PBEsol+DMFT gives HfMoN2 (hafnium molybdenum nitride) [Pmma, no. 51] a calculated band gap of 0.00 eV.

SOGGA predicts that AgSnP (silver tin phosphide) [R3m, no. 160] (remark: without LO-TO splitting) has an ω_max(Γ) of 394 1/cm.

DFT-HSE06 predicts that VTiGeSi3 [C2, no. 5] has a DOS near E_F (about ±0.2 eV) of 0.230 states/eV per atom.

DFT-PBEsol predicts that Zn7S4Te3 [R3m, no. 160] has a second-order elastic constant C33 of 119.2 GPa, a second-order elastic constant C44 of 23.97 GPa, an isotropic Poisson ratio (VRH) of 0.302, a longitudinal wave velocity of the polycrystalline aggregate of 4.456 km s⁻¹, a polycrystalline transverse sound velocity of 2.375 km s⁻¹ and a Debye characteristic temperature from elastic data of 278.6 K.